Computed values

[BLYP] BaHgF₄ [#123]: CBM effective mass = 0.51 m0